Simulation summary

Within DFT (r2SCAN), neutral antisite Cu on the Al sublattice (Cu_Al) (next to 6 Al and 6 Cu) in NiCu2Al2 in R3m (35-atom cell, from the pure elements) is found to have a defect formation energy of -0.23 eV.
Within r2SCAN+D3(BJ)+SOC, a neutral Si vacancy in YSc2RhAl3Si2 in Amm2 (36-atom cell, from the pure elements) (remark: doubtful: it includes the strain energy of another functional's geometry) is found to have a defect formation energy of 2.82 eV.
A neutral Pt vacancy defect (Vac_Pt) (11-fold site) in LaPt5Sb in P-1 (42-atom cell, from the pure elements) was studied in optPBE-vdW (remark: doubtful: it includes the strain energy of another functional's geometry), where its defect formation energy equals 1.21 eV.
A neutral interstitial O atom (O_i) in Cs2ZrSe3 in Cmcm (24-atom cell, from the pure elements) was studied in MACE-MPA-0 (machine-learned potential), where its defect formation energy equals -1.56 eV.
Within DFT-PBEsol, a neutral Ga interstitial in Zr4AuGa in P4/mcc (24-atom cell, from the pure elements) is found to have a defect formation energy of 1.24 eV.
Within PET-OMat-S+D3(BJ) (machine-learned potential), a neutral Sb interstitial in In3Ga4Sb7 in P1 (28-atom cell, from the pure elements) is found to have a defect formation energy of 2.30 eV.
A neutral interstitial Cu atom (Cu_i) in BaLaF5 in C2/c (28-atom cell, from the pure elements) was studied in optB88-vdW (remark: doubtful: it includes the strain energy of another functional's geometry), where its defect formation energy equals 4.30 eV.
A neutral Cu vacancy defect (Vac_Cu) in RuCo2Cu in I-4m2 (36-atom cell, from the pure elements) was studied in PET-OMat-S (machine-learned potential), where its defect formation energy equals 1.52 eV.
Within PET-MAD-S 1.6 (machine-learned potential), a neutral C interstitial in TaRhP in P31m (27-atom cell, from the pure elements) is found to have a defect formation energy of 1.60 eV.
Within r2SCAN+D3(BJ)-ATM, a neutral Nb vacancy defect (Vac_Nb) (5-fold site) in BaNb5O8 in P4/m (28-atom cell, from the pure elements) is found to have a defect formation energy of 3.82 eV.
Within mBEEF, a neutral As-on-Ni antisite in NiZnAs in F-43m (24-atom cell, from the pure elements) (remark: doubtful: it includes the strain energy of another functional's geometry) is found to have a defect formation energy of 1.67 eV.
A neutral Ag vacancy defect (Vac_Ag) in MoPt2Ag in P4/mmm (32-atom cell, from the pure elements) was studied in r2SCAN+SOC (remark: doubtful: it includes the strain energy of another functional's geometry), where its defect formation energy equals 1.11 eV.
Within hybrid DFT (HSE06), a neutral Cu vacancy defect (Vac_Cu) in CaCu2Al in P6_3/mmc (32-atom cell, from the pure elements) (remark: doubtful: it includes the strain energy of another functional's geometry) is found to have a defect formation energy of 0.91 eV.
A neutral Ni interstitial in Ni2Cu4Al9 in P-3m1 (45-atom cell, from the pure elements) was studied in DFT (r2SCAN), where its defect formation energy equals -0.97 eV.
Neutral antisite Rh on the Pt sublattice (Rh_Pt) in Rh2Pt in Pnma (24-atom cell, Rh-rich) was studied in DFT (r2SCAN), where its defect formation energy equals -0.01 eV.
Neutral antisite Si on the Co sublattice (Si_Co) in ThCr2Si2-type SrCo2Si2 (25-atom cell, from the pure elements) was studied in hybrid DFT (HSE06) (remark: doubtful: it includes the strain energy of another functional's geometry), where its defect formation energy equals 1.38 eV.